Computed values

r2SCAN+rVV10 run on initially bare Si0.5Ge0.5(100), with buckled dimers (p(2×2)), after adsorbing 6.5 H per nm², 1.23 nm² cell (remark: one random arrangement of the alloy) finished: mean Bader charge before modification of surface Ge bonded to 1 H of the added atoms = 0.03 e, mean Bader charge of surface Ge bonded to 1 added H, after modification = 0.14 e, mean length of the intact back bonds to Ge, Si before the modification (surface Ge bonded to 1 H of the added atoms) = 2.488 Å, mean length of the intact back bonds to Ge, Si after the modification (surface Ge bonded to 1 H of the added atoms) = 2.431 Å